Calculated properties

Crystal & System & Method & Remark & Valence band maximum relative to the vacuum above (at K in the supercell's folded zone) [eV] & Share of the valence band maximum on layer 1 from the bottom [%] & Share of the valence band maximum on layer 2 from the bottom [%] & Conduction band minimum relative to the vacuum above (at Γ in the supercell's folded zone) [eV] & Share of the conduction band minimum on layer 1 from the bottom [%] & Share of the conduction band minimum on layer 2 from the bottom [%] \\
\hline
monolayer BN on a polar monolayer of α-In2Se3-type Ga2Se3 & √7×√7 on √3×√3 cells, rotated by 11°, the polar layer strained to fit, the polar layer's dipole away from BN, which lies on its sixfold side & rev-vdW-DF2 with spin-orbit coupling & not checked against measurements & -5.994 & 14 & 86 & -5.124 & 99 & 1 \\